Computed values

Task: estimate the PET-MAD-S 1.6 (machine-learned potential) result for Al5 In1 P3 Sb3 (space group No. 156).
Answer: lowest optical phonon at the zone centre (negative if imaginary) 31.65 cm⁻¹

Task: estimate the MACE-MPA-0 (machine-learned potential) result for Fe1 O1 Pd1 Te1 (space group No. 129) (-1.5% uniaxial strain along [110]).
Answer: energy relative to the unstrained cell 2.401 meV/atom and uniaxial stress, positive in tension -2.936 GPa